Simulation summary

Mn₂Pd₉Ag (P4/mmm) / r2SCAN / unit-cell edge length a 3.927 angstrom / length of lattice vector c 11.72 angstrom
CsNaTiO3 (Cmcm), H substituting for O (6-fold site), 1 in 18 / HSE06 / unit-cell edge length a 6.005 angstrom / length of lattice vector b 11.42 angstrom / length of lattice vector c 5.635 angstrom / mean distance between the dopant and the closest atom 1.866 angstrom / relative change in mean atomic volume 0.790 %
Ti6IrBi (Pm-3), Cu substituting for Ir, 1 in 4 / r2SCAN / unit-cell edge length a 5.137 angstrom / average bond length at the dopant site (12 nearest neighbors) 2.882 angstrom / relative change in mean atomic volume 0.200 %
ScAgGa (P6₃/mmc), Hf_Sc, 1-in-12 replacement / r2SCAN / unit-cell edge length a 4.466 angstrom / length of lattice vector c 6.379 angstrom / average bond length at the dopant site (14 nearest neighbors) 3.031 angstrom / relative change in mean atomic volume -0.330 %
LaRh₂Pt₃ (Cmmm) / r2SCAN / unit-cell edge length a 5.333 angstrom / length of lattice vector b 9.372 angstrom / length of lattice vector c 4.350 angstrom / density 14.21 g/cm3 / average distance from each atom to its closest neighbor 2.738 angstrom / mean separation ⟨d⟩ between rhodium and its 8 closest neighbors 2.670 angstrom
Cd2ZnS2Se (R3), P substituting for Se (next to 4 Cd), 1 in 4 / r2SCAN / unit-cell edge length a 7.022 angstrom / length of lattice vector c 20.33 angstrom / average bond length at the dopant site (4 nearest neighbors) 2.482 angstrom / relative change in mean atomic volume -0.982 %
V₅Al₂ (C2/m) / r2SCAN / unit-cell edge length a 9.227 angstrom / length of lattice vector b 3.170 angstrom / length of lattice vector c 6.689 angstrom / density 5.285 g/cm3 / average distance from each atom to its closest neighbor 2.548 angstrom / cell angle beta (conventional cell) 97.50 degrees
KCd₂F₅ (Immm) / r2SCAN / unit-cell edge length a 3.482 angstrom / length of lattice vector b 5.677 angstrom / length of lattice vector c 11.81 angstrom
Zn₂Sn₂As₃Sb (C2) / r2SCAN / unit-cell edge length a 13.36 angstrom / length of lattice vector b 5.983 angstrom / length of lattice vector c 5.987 angstrom
Zn3V2O8 (Cmce), Ir substituting for V, 1 in 4 / r2SCAN / unit-cell edge length a 6.065 angstrom / length of lattice vector b 11.57 angstrom / length of lattice vector c 8.291 angstrom / average bond length at the dopant site (4 nearest neighbors) 1.867 angstrom / relative change in mean atomic volume 0.992 %
HfTiS₃Se (Cm), N_S (site 6 of 6), 1-in-18 replacement / r2SCAN+D3(BJ) / unit-cell edge length a 13.31 angstrom / length of lattice vector b 3.528 angstrom / length of lattice vector c 12.28 angstrom / average bond length at the dopant site (3 nearest neighbors) 1.959 angstrom / relative change in mean atomic volume -1.372 %
Fr₂RbGaF₆ (Fm3̄m) / r2SCAN / unit-cell edge length a 9.242 angstrom
Mn₇Co (Fm3̄m), Ga_Co, 1-in-4 replacement / PBEsol (remark: doubtful) / unit-cell edge length a 6.952 angstrom / average bond length at the dopant site (12 nearest neighbors) 2.549 angstrom / relative change in mean atomic volume 2.363 %
In₃Ga₃Al₂As₈ (Cm) / PBEsol / unit-cell edge length a 7.128 angstrom / length of lattice vector b 4.115 angstrom / length of lattice vector c 27.10 angstrom
Sc₂Ga₅Al (Pbam) / r2SCAN / unit-cell edge length a 5.757 angstrom / length of lattice vector b 11.44 angstrom / length of lattice vector c 4.090 angstrom
CrMnIrSi (F-43m) / PBEsol (remark: doubtful) / unit-cell edge length a 5.803 angstrom / density 11.12 g/cm3 / average distance from each atom to its closest neighbor 2.513 angstrom / shortest interatomic distance 2.513 angstrom
Sr₂IrN₂ (I4/mmm) / r2SCAN / unit-cell edge length a 3.904 angstrom / length of lattice vector c 12.51 angstrom / density 6.888 g/cm3 / average distance from each atom to its closest neighbor 2.149 angstrom / shortest interatomic distance 1.845 angstrom
Ni3Cu2Al3 (P-1) / r2SCAN / unit-cell edge length a 5.024 angstrom / length of lattice vector b 6.572 angstrom / length of lattice vector c 6.589 angstrom / density 6.745 g/cm3 / average distance from each atom to its closest neighbor 2.442 angstrom / shortest interatomic distance 2.422 angstrom
In₂AsSb (P1), Sn_Sb (site 1 of 2), 1-in-8 replacement / r2SCAN / unit-cell edge length a 4.450 angstrom / length of lattice vector b 7.758 angstrom / length of lattice vector c 7.782 angstrom / average bond length at the dopant site (4 nearest neighbors) 2.780 angstrom / relative change in mean atomic volume -0.241 %
Ce3TiSb5 (P63/mcm), Bi substituting for Sb (8-fold site), 1 in 20 / PBEsol / unit-cell edge length a 9.205 angstrom / length of lattice vector c 6.149 angstrom / average bond length at the dopant site (8 nearest neighbors) 3.241 angstrom / relative change in mean atomic volume 0.478 %
SrGa₂Se₂Te₂ (Cccm) / r2SCAN / unit-cell edge length a 6.570 angstrom / length of lattice vector b 11.37 angstrom / length of lattice vector c 11.53 angstrom
PbSbO₂I (Cmcm) / HSE06 / unit-cell edge length a 5.787 angstrom / length of lattice vector b 13.83 angstrom / length of lattice vector c 5.542 angstrom / density 7.307 g/cm3 / average distance from each atom to its closest neighbor 2.456 angstrom / mean separation ⟨d⟩ between iodine and its 20 closest neighbors 3.858 angstrom
V₄Fe₄Ir₅ (I4/m) / PBEsol / unit-cell edge length a 9.424 angstrom / length of lattice vector c 3.668 angstrom / density 14.15 g/cm3 / average distance from each atom to its closest neighbor 2.432 angstrom / shortest interatomic distance 2.278 angstrom
CsGaSe₂ (C2), As_Se (6-fold site), 1-in-16 replacement / PBEsol / unit-cell edge length a 12.79 angstrom / length of lattice vector b 7.555 angstrom / length of lattice vector c 6.272 angstrom / average bond length at the dopant site (2 nearest neighbors) 2.451 angstrom / relative change in mean atomic volume -0.226 %